DFT results

[PBEsol + Landauer transport] B solute at the fcc Rh Σ3 (112)[11̄0] STGB, interstitial segregant, 5.65 atoms/nm² of boundary (remark: the same calculation in r2SCAN missed its lab check on pure metals' clean boundaries; the functionals differ widely on the added resistance; may not be converged): additional specific resistance due to the solute = 0.005 fΩ m², specific resistance = 0.391 fΩ m², mean electron reflection probability = 47.3 %, area-normalized Landauer conductance = 1.210 ×10¹⁵ S/m²
[PBEsol + Landauer transport] Σ5 (310)[001] symmetric tilt grain boundary in L1_2-type Al₃Sc doped with interstitial boron, solute concentration per unit boundary area: 0.95 nm⁻² (remark: the same calculation in r2SCAN missed its lab check on pure metals' clean boundaries; may not be converged): additional specific resistance due to the solute = 0.13 fΩ m², specific resistance = 1.88 fΩ m², mean electron reflection probability = 52.3 %, area-normalized Landauer conductance = 0.2775 ×10¹⁵ S/m²
[LAK + Landauer transport] symmetric Σ9 (221)[11̄0] tilt boundary with Si-for-Al substitution in RuAl (CsCl prototype), solute concentration per unit boundary area: 1.25 nm⁻² (remark: the same calculation in r2SCAN missed its lab check on pure metals' clean boundaries; may not be converged): additional specific resistance due to the solute = -0.031 fΩ m², specific resistance = 0.870 fΩ m², mean electron reflection probability = 54.5 %, area-normalized Landauer conductance = 0.6265 ×10¹⁵ S/m²
[r²SCAN + Landauer transport] C interstitial at the asymmetric Σ75 (3 4̄ 0)/(2 1̄1 10) grain boundary in bcc W (52.2°), rank 122 among 135 sites, lowest MLIP energy first, solute density 0.66 nm⁻² (remark: this method missed its lab check on pure metals' clean boundaries): additional specific resistance due to the solute = 0.020 fΩ m², specific resistance = 1.64 fΩ m², average probability that an electron coming from the (3 4̄ 0) grain is reflected = 57.1 %, average probability that an electron coming from the (2 1̄1 10) grain is reflected = 57.5 %, area-normalized Landauer conductance = 0.3486 ×10¹⁵ S/m²
[r²SCAN + Landauer transport] Co solute at the Σ13(431)[1̄11] symmetric tilt grain boundary of fcc Cu, substitutional solute on the Cu site, 3.07 atoms nm⁻² (remark: this method missed its lab check on pure metals' clean boundaries; the functionals differ widely on the added resistance; what a magnetic solute adds depends strongly on the functional; may not be converged): additional specific resistance due to the solute = 0.062 fΩ m², specific resistance = 0.203 fΩ m², mean electron reflection probability = 19.0 %, area-normalized Landauer conductance = 0.9364 ×10¹⁵ S/m²
[LAK + Landauer transport] C guest atom in an interstitial hole of the asymmetric 86° (8 9̄ 1 5)/(4 3̄ 1̄ 1̄5) grain boundary of A3 (hcp) Ru, rank 8 among 84 sites, lowest MLIP energy first, solute density 0.97 nm⁻² (remark: the same calculation in r2SCAN missed its lab check on pure metals' clean boundaries): additional specific resistance due to the solute = 0.012 fΩ m², specific resistance = 0.834 fΩ m², average probability that an electron coming from the (8 9̄ 1 5) grain is reflected = 54.9 %, average probability that an electron coming from the (4 3̄ 1̄ 1̄5) grain is reflected = 60.8 %, area-normalized Landauer conductance = 0.6933 ×10¹⁵ S/m²
[r²SCAN + Landauer transport] Si at the Σ9 (221)[1-10] symmetric tilt grain boundary in bcc Mo, substituting for Mo, 3.36 solute atoms per nm² (remark: this method missed its lab check on pure metals' clean boundaries; may not be converged): additional specific resistance due to the solute = 0.234 fΩ m², specific resistance = 1.13 fΩ m², mean electron reflection probability = 57.5 %, area-normalized Landauer conductance = 0.5094 ×10¹⁵ S/m²
[LAK + Landauer transport] substitutional Ag on Ti sites at the (011) twin boundary in C54 TiSi₂, solute density 0.88 per nm², axis labels chosen so that a < b < c (remark: the same calculation in r2SCAN missed its lab check on pure metals' clean boundaries; may not be converged): additional specific resistance due to the solute = 0.456 fΩ m², specific resistance = 1.27 fΩ m², mean electron reflection probability = 43.9 %, area-normalized Landauer conductance = 0.3453 ×10¹⁵ S/m²
[r²SCAN + Landauer transport] carbon incorporated interstitially at the asymmetric Σ75 (3 4̄ 0)/(2 1̄1 10) interface between CsCl-type NiAl grains misoriented by 52.2°, rank 14 among 108 sites, lowest MLIP energy first, solute density 0.81 nm⁻² (remark: this method missed its lab check on pure metals' clean boundaries; may depend on the cell's size; may not be converged): additional specific resistance due to the solute = 0.043 fΩ m², specific resistance = 0.766 fΩ m², average probability that an electron coming from the (3 4̄ 0) grain is reflected = 43.8 %, average probability that an electron coming from the (2 1̄1 10) grain is reflected = 44.3 %, area-normalized Landauer conductance = 0.5761 ×10¹⁵ S/m²